1. CH3N(CH2)CH2 adsorbed on the (100) facet of NiAl with Al as the terminating layer: RPBE//rev-vdW-DF2 (remark: the same calculation in rev-vdW-DF2 missed its lab check) E_f [CH4(g)/NH3(g)/H2(g) reference] 2.59 eV
2. In on Si's site near the interface of amorphous SiO2 on amorphous InGaZnO4 (model 2), 0.3 Å into the amorphous SiO2 from interface 1, at a site bonded to 4 O, Fermi level at the VBM of amorphous InGaZnO4, against tetragonal In and Si: DFT-r2SCAN (remark: one site in one model; includes a wider rearrangement of the stack; not converged with the cell's size; not checked against measurements) formation energy for a defect charge of +1 6.67 eV
3. Cu(CH3CH(CH3)NC(CH2)NCH(CH3)CH3) adsorbed on Al/Cu-terminated η2-CuAl(001) (axes b < c < a): rev-vdW-DF2 (remark: this method missed its lab check) formation energy taking Cu(s), CH4(g), NH3(g) and H2(g) as the reference states 5.64 eV
4. Co on Si's site near the interface of pseudomorphic Si0.75Ge0.25 on Si(001), 2.1 Å into the Si0.75Ge0.25 from interface 1, at a site bonded to 4 Si, Fermi level at the VBM of Si0.75Ge0.25, against hcp Co and Si: DFT-r2SCAN (remark: one site in one model; not checked against measurements) formation energy for a defect charge of 0 1.85 eV, formation energy for a defect charge of -1 2.11 eV, formation energy for a defect charge of -2 2.74 eV
5. CH3CH* on Rh(100): optB88-vdW//rev-vdW-DF2 (remark: the same calculation in rev-vdW-DF2 missed its lab check) E_f (vs. CH4(g), H2(g)) 1.12 eV
6. atomic hydrogen on the silicon-terminated (112) face of tetragonal WSi2 precovered with tungsten at 18.5 atoms/nm², slab cell with a surface area of 1.24 nm²: rev-vdW-DF2 (remark: this method missed its lab check on clean surfaces; the layer is metastable) formation energy relative to H2(g) -1.00 eV, shift in adsorption energy vs. the clean surface (positive if weaker) -0.43 eV
7. MeCp adsorbed on Hf/N-terminated HfN(100): r²SCAN+rVV10//rev-vdW-DF2 (remark: the same calculation in rev-vdW-DF2 missed its lab check) E_f (vs. CH4(g), H2(g)) 5.04 eV
8. interstitial O near the interface of amorphous ZrO2 on amorphous Al2O3, 2.7 Å into the amorphous ZrO2 from interface 1, bonded to 1 Al + 1 O at charge +2, bonded to 3 Al at charge -2, Fermi level at the VBM of amorphous ZrO2, against O2 molecules: HISS (remark: one site in one model; the defect moves or rebonds away from this site; not checked against measurements) formation energy for a defect charge of 0 0.81 eV
9. adsorbed CH3N(CH)CHCH on Co/Si-terminated CoSi2(110): optB88-vdW//rev-vdW-DF2 (remark: the same calculation in rev-vdW-DF2 missed its lab check) E_f [CH4(g)/NH3(g)/H2(g) reference] 3.82 eV
10. SiHF2* on Ir(100): optB88-vdW//rev-vdW-DF2 (remark: the same calculation in rev-vdW-DF2 missed its lab check) E_f [HF(g)/SiH4(g)/H2(g) reference] -3.97 eV
11. Al(C2H5)(dmap) adsorbed on Al/Cu-terminated θ-CuAl2(101), dmap: 1-dimethylamino-2-propoxide: rev-vdW-DF2 (remark: this method missed its lab check) ΔE_f (vs. Al(s), CH4(g), H2O(g), NH3(g), H2(g)) 2.84 eV
12. C2H5 adsorbed on Al-terminated Ni2Al3(10-11): optB88-vdW//rev-vdW-DF2 (remark: the same calculation in rev-vdW-DF2 missed its lab check) E_f (vs. CH4(g), H2(g)) 0.40 eV
13. adsorbed CH3O on chd-precovered (1.9 nm⁻²) Ru(0001), 1.59 nm² cell, chd: 1,3-cyclohexadiene: r²SCAN+rVV10//rev-vdW-DF2 (remark: the same calculation in rev-vdW-DF2 missed its lab check on clean surfaces) E_f [CH4(g)/H2O(g)/H2(g) reference] 0.49 eV
14. interstitial F in amorphous InGaZnO4 of low density (5.24 g/cm³), at a site where it rests at charge -1 as a fluoride ion, with F bonded to Zn at 2.05 Å, In at 2.19 Å, Fermi level at the conduction band minimum, against ½F2: DFT-r2SCAN (remark: a learned potential made the glass; not checked against measurements; one site in one model) energy of formation for charge state -1 -3.29 eV
15. Ga replacing As near the interface between a HfO2 overlayer and GaAs(110), 1.1 Å into the GaAs from interface 1, the upper (110) face of GaAs against HfO2, at a site bonded to 3 Ga + 1 Hf, Fermi level at the VBM of GaAs, against α-Ga and grey As: HISS (remark: one site in one model; not converged with the cell's size; a hybrid's energy for a metal is a doubtful reference; not checked against measurements) formation energy for a defect charge of -1 2.96 eV, formation energy for a defect charge of -2 4.26 eV
16. near-interface O vacancy in polar-face SiO2/4H-SiC interface model 3, interface 2 of a-SiO2 with the carbon face, (000-1), of 4H-SiC, depth 5.2 Å in the SiO2, site bonded to 2 Si, E_F at VBM(4H-SiC), chemical potential from isolated O2: DFT-HSE06 (remark: one site in one model; not checked against measurements) formation energy for a defect charge of +1 5.69 eV, formation energy for a defect charge of 0 5.86 eV
17. interstitial Ge near the interface of HfO2/SiO2 on Si0.75Ge0.25(001) strained to Si, 2.3 Å into the amorphous SiO2 from interface 4, the lower (001) face of Si0.75Ge0.25 against SiO2, bonded to 3 O at charge +2, bonded to 1 H + 1 O + 1 Si at charge 0, Fermi level at the VBM of Si0.75Ge0.25, against Ge: DFT-r2SCAN (remark: one site in one model; the defect moves or rebonds away from this site; not checked against measurements) formation energy for a defect charge of 0 1.44 eV
18. interstitial O atom in the vicinity of the a-HfO2/a-InGaZn4O7 interface, 1.0 Å from interface 2 in a-InGaZn4O7, bonded to 2 O for q = +2 and to 2 Hf + 1 Zn for q = -2, E_F at the VBM of a-InGaZn4O7, relative to O2 molecules: DFT-HSE06 (remark: one site in one model; includes a wider rearrangement of the stack; not converged with the cell's size; its depth differs with its charge; not checked against measurements) formation energy for a defect charge of -2 4.85 eV
19. NiCl adsorbate on the NiSi(111) slab with mixed Ni–Si termination and a pre-existing adlayer of 3.5 N(CH3)2 units per nm², slab cell with a surface area of 1.16 nm²: r²SCAN+rVV10//rev-vdW-DF2 (remark: the same calculation in rev-vdW-DF2 missed its lab check on clean surfaces) formation energy (reference species: Ni(s), HCl(g), H2(g)) -1.60 eV, shift in adsorption energy vs. the clean surface (positive if weaker) 0.45 eV
20. F-for-O substitution in amorphous Ga-Zn oxide with 5 Ga to every 1 Zn, averaged over sites, E_F = CBM, ½F2 and ½O2 references: HISS (remark: a learned potential made the glass; not checked against measurements) energy of formation for charge state +1 0.53 eV, energy of formation for charge state -1 0.04 eV
21. V_O defect in the interface region of a-La2O3 on a-HfO2, 4.1 Å from interface 2 in a-HfO2, coordinated by 3 Hf, E_F at the a-La2O3 VBM, chemical potential referenced to O2 molecules: DFT-HSE06 (remark: one site in one model; not checked against measurements) formation energy for a defect charge of +1 3.26 eV, formation energy for a defect charge of 0 6.41 eV, formation energy for a defect charge of -1 10.66 eV, formation energy for a defect charge of -2 14.83 eV
22. O interstitial near the Si(110) interface with SiO2, 4.8 Å deep into amorphous SiO2 (interface 1), Q = 0 bonded to 2 Si, Q = -2 bonded to 2 Si, Fermi level at the Si valence band maximum, with respect to O2 molecules: DFT-HSE06 (remark: one site in one model; the defect moves or rebonds away from this site; not converged with the cell's size; its depth differs with its charge; not checked against measurements) formation energy for a defect charge of -2 1.45 eV
23. atom of hydrogen bound to the aluminum-terminated (110) face of Al3Ta already covered with 4.3 C2H5 units per square nanometer, slab cell with a surface area of 1.4 nm²: rev-vdW-DF2 (remark: this method missed its lab check on clean surfaces) formation energy relative to H2(g) -0.39 eV, shift in adsorption energy vs. the clean surface (positive if weaker) -0.45 eV
24. interstitial O near the interface of amorphous Al2O3 on amorphous InGa3Zn2O8, 0.9 Å into the amorphous InGa3Zn2O8 from interface 2, bonded to 1 Al + 1 Ga + 1 O at charge +2, bonded to 1 Ga + 1 In + 1 Zn at charge -2, Fermi level at the VBM of amorphous InGa3Zn2O8, against O2 molecules: DFT-r2SCAN (remark: one site in one model; the defect moves or rebonds away from this site; not checked against measurements) formation energy for a defect charge of +1 0.94 eV
25. O vacancy near the interface of SiO2 on Si0.25Ge0.75(001) at its own lattice constant, in a-SiO2, 4.0 Å from interface 1, site bonded to 2 Si, E_F at the Si0.25Ge0.75 VBM, referenced to molecular O2: DFT-HSE06 (remark: one site in one model; not checked against measurements) formation energy for a defect charge of +1 8.22 eV, formation energy for a defect charge of 0 5.42 eV
26. H interstitial near the Ge(001) interface with GeO2, interface 1, depth 0.3 Å (a-GeO2), coordinated by 1 O at charge +1 and by 1 Ge at charge -1, E_F = Ge VBM, H2 reference molecules: HISS (remark: one site in one model; includes a wider rearrangement of the stack; not checked against measurements) formation energy for a defect charge of -1 1.51 eV
27. interstitial O atom in the vicinity of the a-HfO2/a-Al2O3 interface, 0.1 Å into the amorphous Al2O3 from interface 2, bonded to 1 Al + 2 Hf + 1 O at charge 0, bonded to 1 Al + 2 Hf at charge -2, Fermi level at the VBM of amorphous HfO2, against O2 molecules: DFT-r2SCAN (remark: one site in one model; not converged with the cell's size; not checked against measurements) formation energy for a defect charge of 0 0.70 eV, formation energy for a defect charge of -1 1.68 eV
28. atomic H adsorbed on Al/Sc-terminated Al3Sc(111) precovered with 2.5 acac per nm², 2.03 nm² cell, acac: acetylacetonate: rev-vdW-DF2 (remark: this method missed its lab check on clean surfaces) formation energy relative to H2(g) -0.30 eV
29. adsorbed atomic H on Si-terminated Mo3Si(110) precovered with 11.1 × 10¹⁴ C atoms/cm², slab cell with a surface area of 1.35 nm²: r²SCAN+rVV10//rev-vdW-DF2 (remark: the same calculation in rev-vdW-DF2 missed its lab check on clean surfaces; the surface itself rearranges; the layer rearranges into a lower form than its reference; may include a further rebuilding of the surface) formation energy relative to H2(g) -0.44 eV, shift in adsorption energy vs. the clean surface (positive if weaker) -0.30 eV
30. Ni(C2H4)Cl* on Ni(111): rev-vdW-DF2 (remark: this method missed its lab check) formation energy taking Ni(s), CH4(g), HCl(g) and H2(g) as the reference states 0.68 eV
31. interstitial O near the interface of SiO2 on Si0.5Ge0.5(001) strained to Si, 0.8 Å into the Si0.5Ge0.5 from interface 2, bonded to 2 Si at charge 0, bonded to 2 Si at charge -2, Fermi level at the VBM of Si0.5Ge0.5, against O2 molecules: HISS (remark: one site in one model; the defect moves or rebonds away from this site; its depth differs with its charge; not checked against measurements) formation energy for a defect charge of -1 -0.87 eV, formation energy for a defect charge of -2 0.10 eV
32. MoI adsorbed on Mo/Si-terminated tetragonal MoSi2(110): RPBE//rev-vdW-DF2 (remark: the same calculation in rev-vdW-DF2 missed its lab check) formation energy (reference species: Mo(s), HI(g), H2(g)) -0.07 eV